We ran r2SCAN meta-GGA on an In atom (bonded to 5 O; 2.71 Å from the defect) at an O vacancy (charge +2; the missing O was bonded to 1 In and 2 Ga; nearest metals Ga at 1.8 Å, Ga at 2.2 Å, In at 2.7 Å, Ga at 3.5 Å and Ga at 3.5 Å) in amorphous indium-gallium oxide (1:2 In:Ga) (remark: not checked against measurements; a learned potential made the glass; includes a lasting rearrangement of the glass; without the cell's charged background, about 0.2 eV higher per unit of positive charge; with the core hole its sign may differ) and found that its initial-state In 1s core-level binding energy shift relative to the In average in the defect-free film is -0.08 eV and its initial-state indium 1s core-electron binding energy minus that of the same atom without the defect is 0.03 eV.
When the gas-phase dissociation GeCpCl3 → GeCl3 + Cp is calculated with ωB97M-V//ωB97X-D3(BJ) (remark: not checked against measurements), the bond dissociation energy at 0 K is 2.54 eV.
When an Al atom (in C4H13AlN; bonded to 2 H and N, and to 3 Cu of the surface) of reacted AlH3(NEtMe2) (split into C4H13AlN (on Cu) and H (on Cu)) on adsorbate-free Cu(111) (coverage = 1.14/nm2) is calculated with r2SCAN ΔSCF on r2SCAN+rVV10 geometries (remark: not checked against measurements; other products may be lower), the core-level Al 2p3/2 binding-energy shift (relative to Al bonded to 3 H and N in gaseous AlH3(NEtMe2), after adding the adsorbate-free surface's work function) is -0.56 eV, the initial-state part of the Al 2p3/2 shift (relative to Al bonded to 3 H and N in gaseous AlH3(NEtMe2), after adding the adsorbate-free surface's work function) is 2.52 eV and the final-state (screening) part of the Al 2p3/2 shift (relative to Al bonded to 3 H and N in gaseous AlH3(NEtMe2), after adding the adsorbate-free surface's work function) is -3.08 eV.
When the reaction O-H* + Ru(tmm)(CO)3 → O-Ru(CO)3(tmm·H)* (Ru(tmm)(CO)3 = tricarbonyl(trimethylenemethane)ruthenium) at a full inhibitor layer of bis(dimethylamino)dimethylsilane (bound by SiMe2(NMe2)2 + H* → SiC4H12N* + C2H7N; 1.8 per nm²), less one molecule per cell, on a-Al2O3 slab with 7.2 surface OH per nm² (10 Pa gas pressure, 1.11 nm² cell) is calculated with transition-state theory on ωB97M-V//r2SCAN+rVV10 (remark: not checked against measurements; no saddle was found; one patch of a glass that a learned potential made; the product can fall back, so it assumes a further step that takes 1 s; the products lie above the transition state; the slab has a lower form; with estimated vibrations), the log10 of the net rate per site in s⁻¹ at 150 °C, ignoring competing reactions is -12.4, the log10 of the net rate per site in s⁻¹ at 250 °C, ignoring competing reactions is -12.7 and the log10 of the net rate per site in s⁻¹ at 350 °C, ignoring competing reactions is -12.9.
When the reaction CHCCC* → CCCC* + H* on Ru(10-15) is calculated with RPBE//rev-vdW-DF2 (remark: not checked against measurements), the reaction energy at infinite separation of the adsorbed species is -0.01 eV.
We ran r2SCAN-D4//PBE0-D3(BJ) on the gas-phase reaction Li(OH) → Li + OH (remark: not checked against measurements) and found that its BDE at 298 K is 410.0 kJ/mol.
We ran rev-vdW-DF2//r2SCAN+rVV10 on the ligand transfer F* + HCl → Cl* + HF, which hands Cl to a top Al atom (originally bonded to 6 F) on α-AlF3(01-12) at the hexacoordinated surface site (1.92 nm² slab cell) (remark: r2SCAN+rVV10 missed its lab check on barriers; a higher saddle may lie on the way; a lower path may exist; the barrier may be largely the molecule's release from another site; the saddle may be that of another motion) and found that its intrinsic activation energy (relative to the adsorbed reactant) is 1.26 eV, its ETS relative to the separated reactants is 0.32 eV, its Ea,rev (from the adsorbed products) is 1.26 eV and its overall activation energy with desorption included, taken as the largest climb from any state to a later one is 1.29 eV.
We ran ωB97X-D3(BJ) on gaseous 4-MeOC6H4NH2⁺ (doublet, cation of: 4-methoxyaniline) and found that its Hirshfeld spin population on the O atom is 0.15 and its Hirshfeld spin population on the CH3 group is 0.01.
We ran rev-vdW-DF2 on SiH2N(C(CH3)(NCH(CH3)2))(CH(CH3)2) adsorbed on Co(0001) and found that its largest Si-H bond length inside the adsorbate is 1.70 Å.
We ran PBEsol ΔSCF on r2SCAN+rVV10 geometries on a C atom (in C7H6O; bonded to 3 C) of reacted benzaldehyde (inserted into a surface Si-Si bond) on Si(100)-(2×1) slab with one OH at the same end of every dimer in a row and one H at the opposite end (coverage = 0.85/nm2) (remark: not checked against measurements; other products may be lower) and found that its core-level C 1s binding-energy shift (relative to C bonded to 3 C in gaseous benzaldehyde) is -1.72 eV.
When one Ne atom in TiO2 in non-crystalline form is calculated with rev-vdW-DF2 on r2SCAN+rVV10 geometries (remark: not checked against measurements; a learned potential made the glass), the solution energy at the most stable site (relative to the free gas, negative if bound, median of 5 cells) is 0.34 eV.
When Li at the Si position (Li_Si) in zinc blende silicon carbide (charge state 0, 3 unpaired spins, defect concentration 1e20 cm⁻³) is calculated with r2SCAN + T-matrix and Boltzmann transport (remark: this method missed its lab check; leaves out scattering by the defect's spin or reorientation; may not be converged in the phonon mesh; the change in the bonds probably reaches beyond the atoms calculated), the phonon thermal conductivity at 300 K with the defect's mass mismatch but unchanged force constants is 412 W/(m K) and the lattice thermal conductivity at 300 K with defect scattering from force-constant changes only is 218 W/(m K).
We ran r2SCAN meta-GGA on a Zn atom (neighbours O at 1.93, 1.93 and 1.94 Å; nearest metal Zn at 2.88 Å; 1.83 Å from the defect) at an O vacancy (charge +1; the missing O was bonded to 4 Zn; nearest metals Zn at 1.8 Å, Zn at 2.1 Å, Zn at 2.3 Å, Zn at 2.5 Å and Zn at 3.4 Å) in amorphous Ga-Zn oxide (Ga:Zn = 1:5) (remark: not checked against measurements; a learned potential made the glass; the isotropic part lacks core polarization; this form is never the stable one in HSE06) and found that its ⁶⁷Zn isotropic hf coupling is 86.0 MHz, its smallest-magnitude principal component of the zinc-67 hyperfine interaction is 79.0 MHz, its ⁶⁷Zn hyperfine coupling Ayy (intermediate-magnitude principal value) is 82.0 MHz and its largest-magnitude principal value of the ⁶⁷Zn hyperfine tensor is 99.0 MHz.
We ran HSE06 on r2SCAN+rVV10 geometries on 2H-WS2 (space group P63/mmc) with Ta replacing 3.12% of the W atoms (5.7×10²⁰ cm⁻³) (bulk layered structure, periodically repeated neutral impurities, r2SCAN+rVV10 lattice of the pure host, spin-orbit coupling not included) (remark: this method missed its lab check) and found that its optical effective mass m*_opt (undoped host, rigid bands, same hole concentration) is 0.715 m₀ and its unscreened plasma energy of the undoped host in the rigid-band approximation at the same hole concentration is 1.05 eV.
We ran HSE06 + transition-state theory with a kT/h prefactor on regular Zn-O bond near the a-HfO2/a-In3GaZn2O8 interface (0.9 Å into the amorphous HfO2 from interface 1, total charge 0, reaction: Zn-O + H2 → Zn-H + H-O) (remark: one path at one site in one model; the bonds that change differ from those named; not checked against measurements) and found that its log10(kf/s⁻¹) with zero-point energy correction at 125 °C is 0.6, its log10(kf/s⁻¹) with zero-point energy correction at 400 °C is 5.8, its log10 of the ZPE-corrected reverse rate constant in s⁻¹ at 125 °C is 2.4 and its log10 of the ZPE-corrected reverse rate constant in s⁻¹ at 400 °C is 6.9.
When InGaZnO4 (space group R3m) doped with 1.4×10²¹ cm⁻³ W on 11.1% of the Zn sites (gallium and zinc occupying different crystal layers, neutral dopant superlattice, r2SCAN cell parameters of the undoped host, site symmetry m (Cs), SOC excluded) is calculated with LAK on r2SCAN geometries (remark: not checked against measurements; one dopant per cell can't show mixed charge states), the ratio of free-electron concentration to dopant concentration is 2.
When a Hf atom (in Cl3Hf; bonded to 3 Cl, and to 2 N of the surface) of the adsorbed product of the step N-H* + HfCl4 → N-HfCl3* + HCl on GaN (10-10) face with all top gallium sites singly occupied by NH2 and all top nitrogen sites singly occupied by hydrogen (coverage = 1.01/nm2) is calculated with r2SCAN on r2SCAN+rVV10 geometries (remark: the product may have lower forms), the atoms-in-molecules (AIM) charge on Hf in the ground state is 2.36 e, the atoms-in-molecules (AIM) charge on Hf with the core vacancy present and its charge counted is 2.37 e and the adsorbate Bader electron gain in the core-hole state (overstates charge transfer) is 0.47.
We ran RPBE//rev-vdW-DF2 on an adlayer of (CH3)3CN on Si-terminated tetragonal WSi2(112) (1.66 nm² cell) (remark: not checked against measurements; the surface itself rearranges) and found that its adlayer formation energy per adsorbate at 3.6 nm⁻², from CH4(g), NH3(g) and H2(g) is 4.39 eV.
We ran r2SCAN+rVV10 on the reaction Al(acac)2* + F* → Al vacancy + AlF(acac)2(g) at a top Al atom (originally bonded to 4 F and 2 O) on amorphous AlOF (a-AlOF) (reconstructed surface, 1.39 nm² cell) (remark: not checked against measurements; a state may be metastable; one site of one small amorphous model) and found that its desorption energy (E_des) of the etch product is 4.98 eV.
We ran RPBE//rev-vdW-DF2 on MoOI4 adsorbate on the silicon-terminated (112) face of tetragonal-phase MoSi2 (remark: the same calculation in rev-vdW-DF2 missed its lab check on binding energies; the surface itself rearranges; some starts fell apart, so it may be short-lived) and found that its Gibbs adsorption energy within the harmonic approximation at 200 °C and 10 Pa is -0.93 eV, its Gibbs adsorption energy within the harmonic approximation at 300 °C and 10 Pa is -0.64 eV and its Gibbs adsorption energy within the harmonic approximation at 400 °C and 10 Pa is -0.34 eV.
When the gas-phase reaction AlH2(dmap) → AlH2(CH3NCH2CH(CH3)O) + CH3 (dmap: 1-dimethylamino-2-propoxide) is calculated with PBE0-D3(BJ) (remark: not checked against measurements), the enthalpy change for the reaction at 298 K is 310.0 kJ/mol and the reaction entropy at 298 K and 1 bar is 188 J/(mol K).
We ran r2SCAN ΔSCF on r2SCAN+rVV10 geometries on a surface Pd atom (bonded to 12 Pd; 2.2 Å below the surface's top heavy atom; one of 16 alike) of adsorbate-free Pd(111) and found that its EB(Pd 3d5/2) (EF = 0, calibrated to one experimental line) is 335.02 eV, its Pd 3d5/2 binding energy shift relative to the substrate peak is -0.06 eV, its Pd 3d5/2 CLS in the initial-state approximation, relative to the substrate peak is 0.00 eV and its final-state relaxation term in BE(Pd 3d5/2) − BE(substrate Pd 3d5/2) is -0.06 eV.
When the reaction Al(CH3)2Br* → Al(CH3)Br* + CH3* on Mo(321) is calculated with harmonic transition-state theory on optB88-vdW//rev-vdW-DF2 (remark: the same calculation in rev-vdW-DF2 missed its lab check on barriers; the saddle is mainly another motion than the bond's breaking; further bonds break past the saddle), the log10(kf/s⁻¹) at 200 °C is 12.7, the log10(kf/s⁻¹) at 300 °C is 12.7, the log10(kf/s⁻¹) at 400 °C is 12.8, the log10 of the site-normalized backward rate constant in s⁻¹ at unit coverages, 300 °C is 8.6 and the reactive sticking coefficient at 300 °C (log10) is 0.0.
When the gas-phase dissociative ionization e⁻ + IrMeCl3 → IrCl3⁺ + CH3 + 2 e⁻ is calculated with B2GP-PLYP-D3(BJ)//ωB97X-D3(BJ) (remark: not checked against measurements; a ground state's spin is unsure), the 0 K thermochemical limit for the reaction is 11.60 eV.
We ran r2SCAN meta-GGA on O diffusion along the Σ5 (210)[001] symmetric tilt grain boundary in fcc Rh (remark: this method missed its lab check) and found that its interstitial O migration energy along [001] is 0.86 eV and its interstitial O migration energy along [1-20] is 1.06 eV.
We ran HSE06 hybrid DFT on a single water molecule incorporated molecularly or as two hydroxyl groups in amorphous InGaZnO4 with a low density of 4.75 g cm⁻³ (at a site beside a void where it rests at charge 0 as two hydroxyls, with O bonded to In at 2.08 Å, In at 2.10 Å, and O bonded to In at 2.03 Å) (remark: a learned potential made the glass; not checked against measurements, and a related check on crystals missed; one site in one model) and found that its energy of the dissociated state (two OH groups) relative to the molecular state is -0.50 eV.
We ran r2SCAN ΔSCF on r2SCAN+rVV10 geometries on a C atom (bonded to 2 H, N and C) of gaseous ethyldimethylamine (NEtMe2) (isolated molecular species) and found that its vacuum-referenced C 1s core-level binding energy calibrated against one experimental peak is 291.21 eV, its C 1s core-level shift with respect to C bound to 4 H atoms in gaseous CH4 is 0.37 eV, its C 1s BE shift, initial-state part (reference: C bonded to 4 H in gas-phase CH4) is 1.14 eV and its electronic relaxation part of the carbon 1s XPS shift, referenced to C attached to 4 H in CH4 vapour is -0.77 eV.
We ran r2SCAN+rVV10 on a parallel bilayer of MoSe2 in AbA BcB stacking (at -1% biaxial strain, sites lettered from the bottom, anions in capitals) (remark: not checked against measurements) and found that its d_int (distance between the layers' facing atomic planes) is 3.270 Å, its Δφ (electrostatic potential in vacuum, above minus below) is -45.6 mV, its rigid-layer shear (C) mode frequency is 16.2 cm^-1, its wavenumber of the rigid-layer breathing mode is 28.6 cm^-1, its energy difference between the two topmost valence bands at K is 49 meV and its V_top − V_bottom (mean electrostatic potential at each layer's atoms) is -43.5 mV.
When GaN (P63mc) with Te on 1.39% of the N sites (6.1×10²⁰ cm⁻³) (periodic array of neutral dopants, at the undoped r2SCAN lattice) is calculated with r2SCAN meta-GGA (remark: not checked against measurements), the (EF − E_CBM)_SOC − (EF − E_CBM)_noSOC for the rigid-band pristine host with the same number of electrons is 0.000 eV.
When single Ta adatom on a free-standing pristine 1H-WS2 monolayer is calculated with HSE06+rVV10 on r2SCAN+rVV10 geometries (remark: the same calculation in r2SCAN+rVV10 missed its lab check), the ETS − E_free atom for penetration through the sheet is -0.60 eV.
When interstitial B at the Σ3 (112)[1-10] symmetric tilt grain boundary in CsCl-type NiAl (one solute atom per 0.80 nm²) is calculated with DFT (PBEsol) (remark: not checked against measurements), the Rice-Wang strengthening energy per solute atom (positive = strengthening, negative = embrittling), solute in its most stable site on either fracture surface is -0.50 eV.
When an O atom (bonded to 3 In; 3.33 Å from the defect) at an O vacancy holding two H (charge 0; as two H on metals; the missing O was bonded to 2 In, 1 Ga and 1 Zn; nearest metals In at 1.8 Å, Ga at 2.1 Å, Zn at 2.4 Å, In at 2.4 Å and In at 3.4 Å) in amorphous phase of In-Ga-Zn-O with 2:3:1 cation stoichiometry is calculated with LAK on r2SCAN geometries (remark: such values missed their lab check; a learned potential made the glass), the ¹⁷O quadrupolar coupling constant C_Q is 3.89 MHz.